{"compound": "Ca2Ir4ZnGa3", "space_group": "P-4m2", "method": "DFT (r2SCAN)", "remark": "metallic, and in good metals electrons carry most of the heat", "bulk over shear modulus": 4.12, "longitudinal sound speed [km/s]": 4.08, "transverse sound speed [km/s]": 1.75, "mean sound speed [km/s]": 1.97, "Debye temperature [K]": 224, "minimum lattice thermal conductivity [W/(m K)]": 0.61}
{"compound": "Rb2WSe4", "space_group": "Pnma", "method": "r²SCAN+rVV10", "bulk over shear modulus": 1.81, "longitudinal sound speed [km/s]": 2.51, "transverse sound speed [km/s]": 1.42, "mean sound speed [km/s]": 1.58, "Debye temperature [K]": 146, "minimum lattice thermal conductivity [W/(m K)]": 0.29}
{"compound": "HfV2O6", "space_group": "C2/m", "method": "r²SCAN+U", "bulk over shear modulus": 1.87, "longitudinal sound speed [km/s]": 5.08, "transverse sound speed [km/s]": 2.84, "mean sound speed [km/s]": 3.16, "Debye temperature [K]": 394, "minimum lattice thermal conductivity [W/(m K)]": 1.1}
{"compound": "BiSnBS4", "space_group": "P21", "method": "r²SCAN+rVV10", "bulk over shear modulus": 1.68, "longitudinal sound speed [km/s]": 2.97, "transverse sound speed [km/s]": 1.71, "mean sound speed [km/s]": 1.90, "Debye temperature [K]": 198, "minimum lattice thermal conductivity [W/(m K)]": 0.44}
{"compound": "ZnSb2Te", "space_group": "R3m", "method": "r²SCAN+rVV10", "bulk over shear modulus": 1.84, "longitudinal sound speed [km/s]": 3.22, "transverse sound speed [km/s]": 1.81, "mean sound speed [km/s]": 2.02, "Debye temperature [K]": 191, "minimum lattice thermal conductivity [W/(m K)]": 0.39}
{"compound": "CaNi4B", "space_group": "P6/mmm", "method": "DFT (r2SCAN)", "remark": "metallic, and in good metals electrons carry most of the heat", "bulk over shear modulus": 2.26, "longitudinal sound speed [km/s]": 6.08, "transverse sound speed [km/s]": 3.20, "mean sound speed [km/s]": 3.58, "Debye temperature [K]": 463, "minimum lattice thermal conductivity [W/(m K)]": 1.3}
{"compound": "K2Pb3(CO3)3F2", "space_group": "P63/mmc", "method": "r²SCAN+rVV10", "bulk over shear modulus": 2.51, "longitudinal sound speed [km/s]": 3.93, "transverse sound speed [km/s]": 2.00, "mean sound speed [km/s]": 2.25, "Debye temperature [K]": 274, "minimum lattice thermal conductivity [W/(m K)]": 0.74}
{"compound": "Ca4Mn2Al2O11", "space_group": "Fmmm", "method": "r²SCAN+U", "bulk over shear modulus": 1.89, "longitudinal sound speed [km/s]": 8.38, "transverse sound speed [km/s]": 4.67, "mean sound speed [km/s]": 5.20, "Debye temperature [K]": 698, "minimum lattice thermal conductivity [W/(m K)]": 2.0}
{"compound": "Ca2Au3Sb", "space_group": "Pmm2", "method": "DFT (r2SCAN)", "remark": "metallic, and in good metals electrons carry most of the heat", "bulk over shear modulus": 2.47, "longitudinal sound speed [km/s]": 3.20, "transverse sound speed [km/s]": 1.64, "mean sound speed [km/s]": 1.84, "Debye temperature [K]": 192, "minimum lattice thermal conductivity [W/(m K)]": 0.44}
{"compound": "Fr2KScF6", "space_group": "Fm-3m", "method": "DFT (r2SCAN)", "bulk over shear modulus": 2.02, "longitudinal sound speed [km/s]": 3.39, "transverse sound speed [km/s]": 1.85, "mean sound speed [km/s]": 2.06, "Debye temperature [K]": 227, "minimum lattice thermal conductivity [W/(m K)]": 0.54}
{"compound": "Hf3Ti3Ge2Si", "space_group": "P-62m", "method": "DFT (r2SCAN)", "remark": "metallic, and in good metals electrons carry most of the heat", "bulk over shear modulus": 1.61, "longitudinal sound speed [km/s]": 5.45, "transverse sound speed [km/s]": 3.18, "mean sound speed [km/s]": 3.53, "Debye temperature [K]": 405, "minimum lattice thermal conductivity [W/(m K)]": 0.98}
{"compound": "CrMn2GaN", "space_group": "P4/mmm", "method": "DFT (r2SCAN)", "remark": "metallic, and in good metals electrons carry most of the heat", "bulk over shear modulus": 1.67, "longitudinal sound speed [km/s]": 5.77, "transverse sound speed [km/s]": 3.33, "mean sound speed [km/s]": 3.70, "Debye temperature [K]": 476, "minimum lattice thermal conductivity [W/(m K)]": 1.3}
{"compound": "CrPt4Cu3", "space_group": "I4/mmm", "method": "DFT (r2SCAN)", "remark": "metallic, and in good metals electrons carry most of the heat", "bulk over shear modulus": 2.82, "longitudinal sound speed [km/s]": 4.47, "transverse sound speed [km/s]": 2.19, "mean sound speed [km/s]": 2.46, "Debye temperature [K]": 306, "minimum lattice thermal conductivity [W/(m K)]": 0.86}
{"compound": "Sr5YSe6", "space_group": "C2/m", "method": "r²SCAN+rVV10", "remark": "metallic, and in good metals electrons carry most of the heat", "bulk over shear modulus": 1.53, "longitudinal sound speed [km/s]": 4.52, "transverse sound speed [km/s]": 2.67, "mean sound speed [km/s]": 2.96, "Debye temperature [K]": 287, "minimum lattice thermal conductivity [W/(m K)]": 0.58}
{"compound": "Ru2GeAs", "space_group": "Pmc21", "method": "DFT (r2SCAN)", "remark": "metallic, and in good metals electrons carry most of the heat", "bulk over shear modulus": 2.01, "longitudinal sound speed [km/s]": 5.84, "transverse sound speed [km/s]": 3.20, "mean sound speed [km/s]": 3.56, "Debye temperature [K]": 432, "minimum lattice thermal conductivity [W/(m K)]": 1.1}
{"compound": "potassium pentazolate", "space_group": "Pnma", "method": "DFT (r2SCAN)", "bulk over shear modulus": 2.39, "longitudinal sound speed [km/s]": 3.79, "transverse sound speed [km/s]": 1.97, "mean sound speed [km/s]": 2.20, "Debye temperature [K]": 264, "minimum lattice thermal conductivity [W/(m K)]": 0.70}
{"compound": "Zr6GaTe", "space_group": "I4/mmm", "method": "DFT (r2SCAN)", "remark": "metallic, and in good metals electrons carry most of the heat", "bulk over shear modulus": 2.63, "longitudinal sound speed [km/s]": 4.68, "transverse sound speed [km/s]": 2.35, "mean sound speed [km/s]": 2.64, "Debye temperature [K]": 282, "minimum lattice thermal conductivity [W/(m K)]": 0.67}
{"compound": "CsCl-type DyZn", "method": "DFT (r2SCAN)", "remark": "metallic, and in good metals electrons carry most of the heat", "bulk over shear modulus": 1.92, "longitudinal sound speed [km/s]": 3.61, "transverse sound speed [km/s]": 2.00, "mean sound speed [km/s]": 2.23, "Debye temperature [K]": 236, "minimum lattice thermal conductivity [W/(m K)]": 0.54}
{"compound": "SrPdAgSb2", "space_group": "P4/nmm", "method": "DFT (r2SCAN)", "remark": "metallic, and in good metals electrons carry most of the heat", "bulk over shear modulus": 3.23, "longitudinal sound speed [km/s]": 3.66, "transverse sound speed [km/s]": 1.71, "mean sound speed [km/s]": 1.93, "Debye temperature [K]": 197, "minimum lattice thermal conductivity [W/(m K)]": 0.47}
{"compound": "Nb2WB2", "space_group": "P4/mbm", "method": "DFT (r2SCAN)", "remark": "metallic, and in good metals electrons carry most of the heat", "bulk over shear modulus": 1.39, "longitudinal sound speed [km/s]": 7.26, "transverse sound speed [km/s]": 4.40, "mean sound speed [km/s]": 4.86, "Debye temperature [K]": 628, "minimum lattice thermal conductivity [W/(m K)]": 1.7}
{"compound": "La5In2Ge", "space_group": "Pbam", "method": "DFT (r2SCAN)", "remark": "metallic, and in good metals electrons carry most of the heat", "bulk over shear modulus": 2.04, "longitudinal sound speed [km/s]": 3.32, "transverse sound speed [km/s]": 1.81, "mean sound speed [km/s]": 2.02, "Debye temperature [K]": 190, "minimum lattice thermal conductivity [W/(m K)]": 0.38}
{"compound": "La3SbN", "space_group": "P4/mbm", "method": "r²SCAN+rVV10", "remark": "metallic, and in good metals electrons carry most of the heat", "bulk over shear modulus": 2.10, "longitudinal sound speed [km/s]": 4.31, "transverse sound speed [km/s]": 2.32, "mean sound speed [km/s]": 2.59, "Debye temperature [K]": 261, "minimum lattice thermal conductivity [W/(m K)]": 0.57}
{"compound": "Zr4FeCo3", "space_group": "I4/mmm", "method": "DFT (r2SCAN)", "remark": "metallic, and in good metals electrons carry most of the heat", "bulk over shear modulus": 1.97, "longitudinal sound speed [km/s]": 5.40, "transverse sound speed [km/s]": 2.97, "mean sound speed [km/s]": 3.31, "Debye temperature [K]": 387, "minimum lattice thermal conductivity [W/(m K)]": 0.98}
{"compound": "Pb2MgReO6", "space_group": "Fm-3m", "method": "DFT (r2SCAN)", "remark": "metallic, and in good metals electrons carry most of the heat", "bulk over shear modulus": 2.22, "longitudinal sound speed [km/s]": 4.94, "transverse sound speed [km/s]": 2.62, "mean sound speed [km/s]": 2.93, "Debye temperature [K]": 375, "minimum lattice thermal conductivity [W/(m K)]": 1.0}
{"compound": "NaFeO2", "space_group": "P41212", "method": "r²SCAN+U", "bulk over shear modulus": 3.19, "longitudinal sound speed [km/s]": 5.54, "transverse sound speed [km/s]": 2.60, "mean sound speed [km/s]": 2.93, "Debye temperature [K]": 363, "minimum lattice thermal conductivity [W/(m K)]": 1.0}
{"compound": "CaTa6C3S6", "space_group": "C2/m", "method": "DFT (r2SCAN)", "remark": "metallic, and in good metals electrons carry most of the heat", "bulk over shear modulus": 1.63, "longitudinal sound speed [km/s]": 4.65, "transverse sound speed [km/s]": 2.70, "mean sound speed [km/s]": 3.00, "Debye temperature [K]": 346, "minimum lattice thermal conductivity [W/(m K)]": 0.84}
{"compound": "MnFeRh4Al2", "space_group": "P4/mmm", "method": "DFT (r2SCAN)", "remark": "metallic, and in good metals electrons carry most of the heat", "bulk over shear modulus": 1.83, "longitudinal sound speed [km/s]": 6.38, "transverse sound speed [km/s]": 3.59, "mean sound speed [km/s]": 3.99, "Debye temperature [K]": 500, "minimum lattice thermal conductivity [W/(m K)]": 1.3}
{"compound": "beta1-potassium hexafluorouranate(IV)", "method": "r²SCAN+U", "bulk over shear modulus": 2.21, "longitudinal sound speed [km/s]": 4.03, "transverse sound speed [km/s]": 2.14, "mean sound speed [km/s]": 2.39, "Debye temperature [K]": 286, "minimum lattice thermal conductivity [W/(m K)]": 0.75}
{"compound": "ordered ZrAsSe0.5S0.5", "space_group": "Imm2", "method": "DFT (r2SCAN)", "remark": "metallic, and in good metals electrons carry most of the heat", "bulk over shear modulus": 1.51, "longitudinal sound speed [km/s]": 5.61, "transverse sound speed [km/s]": 3.33, "mean sound speed [km/s]": 3.68, "Debye temperature [K]": 404, "minimum lattice thermal conductivity [W/(m K)]": 0.93}
{"compound": "Rb2NaNpF6", "space_group": "P-1", "method": "DFT (r2SCAN)", "bulk over shear modulus": 3.75, "longitudinal sound speed [km/s]": 3.15, "transverse sound speed [km/s]": 1.40, "mean sound speed [km/s]": 1.58, "Debye temperature [K]": 178, "minimum lattice thermal conductivity [W/(m K)]": 0.47}
{"compound": "YRhSi2", "space_group": "Cmcm", "method": "DFT (r2SCAN)", "remark": "metallic, and in good metals electrons carry most of the heat", "bulk over shear modulus": 3.15, "longitudinal sound speed [km/s]": 5.70, "transverse sound speed [km/s]": 2.69, "mean sound speed [km/s]": 3.03, "Debye temperature [K]": 346, "minimum lattice thermal conductivity [W/(m K)]": 0.91}
{"compound": "Nb2VAu", "space_group": "P4/mmm", "method": "DFT (r2SCAN)", "remark": "metallic, and in good metals electrons carry most of the heat", "bulk over shear modulus": 5.14, "longitudinal sound speed [km/s]": 4.66, "transverse sound speed [km/s]": 1.83, "mean sound speed [km/s]": 2.07, "Debye temperature [K]": 241, "minimum lattice thermal conductivity [W/(m K)]": 0.71}